First-principles data

r²SCAN+SOC run on monoclinic Mo2WTaN4 (C2, #5), neutral Ta-on-Mo antisite defect (site 2 of 2), 24-atom cell, from the pure elements (remark: doubtful: it includes the strain energy of another functional's geometry) finished: defect formation energy = -1.92 eV
HSE06 run on orthorhombic GaAgSr2 (Amm2, #38), (010) facet, 4.5 Å film (remark: doubtful) finished: density of states within about 0.2 eV of the Fermi level = 0.499 states/eV per atom
r2SCAN run on tetragonal AuPt2 (I4/mmm, #139), (110) facet, 7.9 Å film finished: surface energy = 1.69 J/m2
ωB97X run on trigonal PtSn3S6Se2 (P3m1, #156) finished: computed widest gap near the Fermi level = 5.508 eV, computed gap between filled and empty levels = 5.508 eV
HSE06 run on cubic CoRuTaMg (F-43m, #216), Ir atom occupying a Co lattice site, 1 in 8 finished: substitution energy = -1.93 eV
LDA run on rhombohedral Sn2AuNi2Sb2 (R-3m, #166), (0001) facet, 8.8 Å film finished: density of states within about 0.2 eV of the Fermi level = 0.644 states/eV per atom
r2SCAN run on cubic PdBi2 (Pa-3, #205), Sn atom occupying a Bi lattice site, 1 in 16 finished: lattice constant a = 6.758 Å, mean distance from the doped site to its 4 nearest neighbours = 2.800 Å, change in volume per atom = -0.656 %
HSE06 run on tetragonal Ni2Zr2GeSb (I-42d, #122), (110) facet, 6.3 Å film finished: density of states within about 0.2 eV of the Fermi level = 0.218 states/eV per atom
r2SCAN run on monoclinic Ga3Cu2Zr2 (P21/m, #11), neutral Ga-on-Zr antisite defect (9-fold site), 28-atom cell finished: mean outward shift of the defect site's first shell of neighbours = 0.019 Å, largest shift of a host atom = 0.124 Å
r²SCAN+SOC run on rhombohedral Y2PTe (R-3m, #166), (11-20) facet, 8.1 Å film (remark: doubtful: it includes the strain energy of another functional's geometry) finished: surface energy = 1.17 J/m2
PBEsol run on tetragonal TaZr2Si2 (P4/mbm, #127), (100) facet, 6.8 Å film finished: work function = 3.78 eV
SevenNet-l3i5 (machine-learned potential) run on trigonal IrRuMoO6 (P3m1, #156) finished: shear modulus (Hill average) = 79.36 GPa, Young's modulus (Hill average) = 218.8 GPa, elastic constant C11 = 404.4 GPa, elastic constant C12 = 234.6 GPa, elastic constant C13 = 271.6 GPa, elastic constant C33 = 344.3 GPa
HSE06 run on BeZn2SeTe2 (P3m1), (11-20) surface, 8.2 Å film finished: surface energy = 0.28 J/m2
HSE06 run on HfIrRh2 (P4/mmm) finished: density of states within about 0.4 eV of the Fermi level = 0.539 states/eV per atom
LDA run on cubic VAg3Se4 (P-43m, #215) (remark: doubtful) finished: mean electron mass = 2.64 m_e
PET-OMAD-S (machine-learned potential) run on orthorhombic ScAsSe (Pnma, #62) finished: energy of formation = -1.29 eV/atom
r²SCAN+rVV10 run on V5O12 (P1), neutral Li interstitial, 34-atom cell, O-rich (remark: doubtful: it includes the strain energy of another functional's geometry) finished: defect formation energy = -3.56 eV
vdW-DF2 run on monoclinic ordered Cd0.2Zn0.8Se0.4Te0.6 (Cm, #8), (010) facet, 4.2 Å film finished: ionization energy = 5.77 eV
vdW-DF2 run on tetragonal Ga2Pt9Y (P4/mmm, #123), neutral H in an interstitial position, 24-atom cell finished: density of states within about 0.4 eV of the Fermi level = 0.511 states/eV per atom
SOGGA11-X run on NaAg2BiBr6 (R3) finished: computed widest gap near the Fermi level = 5.395 eV, computed gap between filled and empty levels = 5.395 eV
PBEsol+SOC run on orthorhombic In6Pt2PrLaMg2 (Pmm2, #25) finished: density of states within about 0.4 eV of the Fermi level = 0.723 states/eV per atom, largest spin moment on one atom = 2.087 μB, largest orbital moment on one atom, in size = 1.489 μB
HSE06 run on rhombohedral ZrCrCN (R3m, #160) (remark: not the ground state) finished: density of states within about 0.4 eV of the Fermi level = 0.109 states/eV per atom, spin polarisation near the Fermi level = 42.70 %, largest spin moment on one atom = 2.683 μB
LDA run on ZrNi2Sn (Fm-3m), (110) surface, 6.6 Å film finished: density of states within about 0.2 eV of the Fermi level = 0.879 states/eV per atom
HSE06 run on tetragonal ordered Cd0.5Hg0.5Se0.5Te0.5 (P-4m2, #115), Zn atom occupying a Cd lattice site, 1 in 8 finished: computed widest gap near the Fermi level = 0.509 eV, computed gap between filled and empty levels = 0.509 eV